Calculated properties

With rev-vdW-DF2, we obtain for (CH3)3CNH2(ads) on β-Mo2N(001) (Mo/N-term.) a shortest bond from adsorbate N to surface Mo of 2.28 Å, a C-C bond length within the adsorbate of 1.53 Å and a C-N bond length within the adsorbate of 1.51 Å.
Calculations on NH2NH* on Mo(111) with rev-vdW-DF2 yield a shortest bond from adsorbate N to surface Mo of 2.17 Å, a N-H bond length within the adsorbate of 1.03 Å and a N-N bond length within the adsorbate of 1.48 Å.
Calculations on SiClN(CH3)2 adsorbed on Si-terminated Mo3Si(110) with rev-vdW-DF2 yield a shortest bond from adsorbate N to surface Mo of 2.37 Å, a shortest bond from adsorbate Si to surface Si of 2.35 Å, a shortest bond from adsorbate Si to surface Mo of 2.47 Å, a longest C-N bond length within the adsorbate of 1.49 Å, a N-Si bond length within the adsorbate of 1.83 Å and a Si-Cl bond length within the adsorbate of 2.10 Å.
Calculations on SiBrN(CH3)2(ads) on the mixed Mo–Si termination of tetragonal MoSi2(110) with rev-vdW-DF2 yield a shortest bond from adsorbate N to surface Mo of 2.39 Å, a shortest bond from adsorbate Si to surface Si of 2.28 Å, a shortest bond from adsorbate Si to surface Mo of 2.85 Å, a C-N bond length within the adsorbate of 1.48 Å, a N-Si bond length within the adsorbate of 1.82 Å and a Si-Br bond length within the adsorbate of 2.29 Å.
Calculations on NO adspecies on the Si termination of Mo5Si3(110) with rev-vdW-DF2 yield a shortest bond from adsorbate N to surface Mo of 1.98 Å, a shortest bond from adsorbate O to surface Si of 1.74 Å and a N-O bond length within the adsorbate of 1.42 Å.
With r2SCAN+rVV10, we obtain for a single nitrogen atom adsorbed on the clean α-MoO3(010) surface (coverage 0.77 per nm²) (remark: at best metastable, as a reacted form is lower in r2SCAN+rVV10; a bond of the surface opens) a shortest bond from adsorbate N to surface Mo of 1.98 Å and a shortest bond from adsorbate N to surface O of 1.26 Å.